| compound | space group | theory | remark | V/N [Å³/atom] |
|---|---|---|---|---|
| rhombohedral Ag₃PS₃ | R3c | MACE-MPA-0 (machine-learned potential) | doubtful: it relaxed to a cell whose proportions differ from the given one's by over 8% | 21.9 |
| hexagonal Ta₂BP | P6₃/mmc | PET-OMAD-S (machine-learned potential) | - | 13.8 |